| formula | space group | case | theory | remark | result |
|---|---|---|---|---|---|
| WMoZn₁₂ | R3̄m | (0001) plane strained biaxially by -4.5%, remaining dimensions unchanged | PBEsol | doubtful | density of states within about 0.4 eV of the Fermi level 0.362 states/eV per atom |
| WMoN₂ | Cc | -1% (001) biaxial strain | r²SCAN | - | density of states within about 0.4 eV of the Fermi level 0.336 states/eV per atom; energy relative to the unstrained cell 3.573 meV/atom; mean in-plane stress, positive in tension -5.361 GPa |
| La₃FeAl₂O₉ | P4/mmm | under 8 GPa | LDA | - | density of states within about 0.4 eV of the Fermi level 0.178 states/eV per atom; spin polarisation near the Fermi level -58.12 % |
| V₃AlC₂ | P6₃/mmc | lattice parameters set to Mo₃AlC₂ values | r²SCAN+rVV10 | - | density of states within about 0.4 eV of the Fermi level 0.649 states/eV per atom |
| TaW₃O₈ | Pmmm | -2.25% (100) biaxial strain | PBEsol | - | density of states within about 0.4 eV of the Fermi level 0.408 states/eV per atom; energy relative to the unstrained cell 22.25 meV/atom; mean in-plane stress, positive in tension -13.70 GPa |
| Mg₂NiCd₂Zn | F222 | - | vdW-DF2 | - | density of states within about 0.4 eV of the Fermi level 0.340 states/eV per atom |
| Mo₆PbSe₄S₄ | P1̄ | +1% (001) biaxial strain | WC | doubtful: the average over energy may be far from the value at the Fermi level itself, and can even change the other way | density of states within about 0.4 eV of the Fermi level 0.450 states/eV per atom |
| NbW₂MoSe₈ | P3m1 | -2.4% (0001) biaxial strain | PBE+D3(BJ) | doubtful | density of states within about 0.4 eV of the Fermi level 0.246 states/eV per atom |
| Mn₂FeTe₃ | R3̄c | - | PBEsol | - | density of states within about 0.4 eV of the Fermi level 1.096 states/eV per atom; spin polarisation near the Fermi level -38.75 %; largest spin moment on one atom 2.952 μB |
| Nb₃Ru₂Al₇ | Fmmm | - | r²SCAN | - | density of states within about 0.4 eV of the Fermi level 0.650 states/eV per atom |
| Mo₃ReS₈ | Pmm2 | +1% (010) biaxial strain | GFN1-xTB (tight binding) | doubtful: it relaxed to a cell whose proportions differ from the given one's by over 8% | density of states within about 0.4 eV of the Fermi level 0.230 states/eV per atom; energy relative to the unstrained cell 1.901 meV/atom; mean in-plane stress, positive in tension 1.749 GPa |
| Li₄Fe₃NiO₈ | R3̄m | - | LDA | doubtful | density of states within about 0.4 eV of the Fermi level 0.666 states/eV per atom; spin polarisation near the Fermi level -55.86 % |
| WV3Se2Te6 | P3m1 | - | revPBE | - | density of states within about 0.4 eV of the Fermi level 0.437 states/eV per atom; spin polarisation near the Fermi level -3.78 %; largest spin moment on one atom 1.227 μB |
| Mg₂HgIn₂Sn | Pm | - | PBEsol | - | density of states within about 0.4 eV of the Fermi level 0.396 states/eV per atom |
| TaNbMo2S8 | Pm | -1.2% uniaxial strain along [010] | r²SCAN+D3(BJ) | - | density of states within about 0.4 eV of the Fermi level 0.462 states/eV per atom; energy relative to the unstrained cell 1.689 meV/atom; uniaxial stress, positive in tension -2.573 GPa |
| ZrTiVN3 | P3m1 | - | PBE | - | density of states within about 0.4 eV of the Fermi level 0.553 states/eV per atom |